Simulation summary

r²SCAN gives SrSnN2O8 (C2/m) a calculated band gap E_g of 3.35 eV.